Simulation summary

| formula | space group | system | functional | computed energy gap [eV] | experiment |
|---|---|---|---|---|---|
| GeO₄Si | P2₁/c | +1% uniaxial strain along [001] | GLLB-SC | 4.78 | - |
| boron nitride | Fmm2 | +1.2% biaxial strain in the (010) plane | GFN1-xTB (tight binding) | 3.69 | unstrained BN (hexagonal, P63/mmc): band gap = 6.4 eV (approximate) |
| AlBaHSi | P3m1 | -1.6% biaxial strain in the (0001) plane | GW (G0W0@LDA) | 1.06 | - |
| gallium dichloride | Pnna | +3% biaxial strain in the (001) plane, other dimensions held | r²SCAN | 4.16 | - |
| AlLi₄O₆Ta | Amm2 | +3% biaxial strain in the (100) plane, other dimensions held | GGA-PBEsol | 3.23 | - |
| cubic barium titanate | Pm3̄m | - | PBE+U | 2.01 | band gap = 3.41 eV (thermal gap from high-temperature equilibrium conductivity (above 600 C), conductivity minimum vs PO2) |
| As₂Ga₅PSb₂ | R3m | at 6 GPa | GGA-PBEsol | 0.00 | - |
| PbSi₅Sn₂ | Pm | +2.4% biaxial strain in the (001) plane | GGA-PBE | 0.00 | - |